1. monoclinic ordered Cu<sub>2</sub>Sn<sub>0.5</sub>Si<sub>0.5</sub>S<sub>3</sub> (Cm, no. 8): DFT-HSE06 energy of mixing from Cu2SiS3 and Cu2SnS3 in the Imm2 structure 1.974 meV/atom